Computed values

Q: What does rev-vdW-DF2 give for the bond-breaking step CH$_3$CH$_2$OH* → CH$_3$CH$_2$O* + hydrogen adatom on ruthenium (0001) with a preadsorbed CH$_2$CHCHCH$_2$ density of 2.0 nm⁻² (slab area 1.02 × 10⁻¹⁴ cm² per cell) (remark: this method missed its lab check on clean surfaces' barriers; any barrier to entering the layer is left out)?
A: The energy of the transition state relative to the gas-phase reactant is -0.10 eV.

Q: What does r2SCAN+rVV10//rev-vdW-DF2 give for the bond-breaking step HCOOH* → COOH* + hydrogen adatom on iridium (111) with a preadsorbed CH$_2$CHCH$_2$ density of 2.9 nm⁻² (slab area 1.03 × 10⁻¹⁴ cm² per cell) (remark: the same calculation in rev-vdW-DF2 missed its lab check on clean surfaces' barriers; any barrier to entering the layer is left out)?
A: The energy of the transition state relative to the gas-phase reactant is -0.16 eV.

Q: What does RPBE//rev-vdW-DF2 give for the decomposition Mo((CH$_3$)$_3$CN)2(N(CH$_3$)$_2$)2(a) → Mo((CH$_3$)$_3$CN)2(N(CH$_3$)$_2$)(a) + N(CH$_3$)$_2$(a) on pre-covered Mo(110), 5.7 CH$_3$ nm⁻² (slab area 1.75 × 10⁻¹⁴ cm² per cell) (remark: the saddle has no imaginary mode on a rigid slab; getting through the layer probably has a higher barrier)?
A: The energy of the transition state relative to the gas-phase reactant is 4.88 eV.

Task: estimate the rev-vdW-DF2 result for the reaction Rh(cod)(Cp)* → Rh(cod)* + (Cp)* on Rh(211) precovered with 7.9 O per nm² (1.78 nm² cell, cod: 1,5-cyclooctadiene) (remark: this method missed its lab check on clean surfaces' barriers; the layer rearranges into a higher form than its reference, and a lower one may exist; the top lies below the separated reactants or products).
Answer: energy of the transition state relative to the gas-phase reactant -1.09 eV and energy of the transition state less that on the clean surface, both relative to the gas 1.84 eV